{"compound": "uncovered alpha-Al₂O₃(0001) surface", "system": "recoil ejection of O from the surface, kick 50° from the outward normal at a random open azimuth to the O atom with 3 O-Al bonds to the surface, 0.14 Å below the highest atom, 1.37 nm² cell at 0 K, single trajectory after a 15.08 eV recoil", "method": "r2SCAN molecular dynamics", "kinetic energy of O along the surface normal at t = 52.49 fs [eV]": 2.31, "kinetic energy of O along the surface normal at t = 61.26 fs [eV]": 2.10, "kinetic energy of O along the surface normal at t = 71.9 fs [eV]": 1.94}
{"compound": "O/Ru(101̄0) at a coverage of 13.1 atoms/nm²", "system": "recoil ejection of O from the surface, 0.92 nm² slab at 0 K, outermost O with 2 bonds to substrate Ru, launched at 5.101 eV along the outward normal, single run", "method": "r2SCAN molecular dynamics", "kinetic energy of O along the surface normal at t = 7.35 fs [eV]": 3.20, "kinetic energy of O along the surface normal at t = 17.44 fs [eV]": 1.52, "kinetic energy of O along the surface normal at t = 32.83 fs [eV]": 0.58, "kinetic energy of O along the surface normal at t = 53.83 fs [eV]": 0.32}
{"compound": "fluorinated anatase TiO2(101), with 5.2 terminal F and 5.2 bridging F per nm²", "system": "recoil ejection of O from the surface, O sitting 1.99 Å below the top atom, 3-fold coordinated to substrate Ti, one run after a 11.64 eV kick straight out along the normal, lateral cell area 1.16 nm², 0 K", "method": "r2SCAN molecular dynamics", "kinetic energy of O along the surface normal at t = 61.01 fs [eV]": 0.48, "kinetic energy of O along the surface normal at t = 88.01 fs [eV]": 0.24}
{"compound": "bare tetragonal SrTiO3(001), TiO2-ended", "system": "recoil ejection of O from the surface, kick along the outward normal to the O atom, which has 2 O-Sr and 2 O-Ti bonds to the surface and is outermost, 1.21 nm² cell at 0 K, one trajectory after a recoil of 10.23 eV", "method": "r2SCAN molecular dynamics", "kinetic energy of O along the surface normal at t = 54.08 fs [eV]": 0.93, "kinetic energy of O along the surface normal at t = 69.53 fs [eV]": 0.62}